compound & space group & system & functional & bulk modulus [GPa] \\
\hline
Zn4TeSSe2 & P2221, no. 17 & periodic 2/2 multilayer & PET-OMat-S (machine-learned potential) & 54 \\